Calculated properties

* orthorhombic Ir-In compound IrIn5 (space group Pmma, orthorhombic): r2SCAN bulk modulus 72 GPa
* Fe5Ni4 (space group I4/mmm): r2SCAN bulk modulus 191 GPa
* triclinic CaLaFeWO6 (space group P1, triclinic): r2SCAN+U bulk modulus 152 GPa
* hexagonal lanthanum copper silicide (LaCuSi) (space group P63/mmc, hexagonal): r2SCAN+rVV10 bulk modulus 89 GPa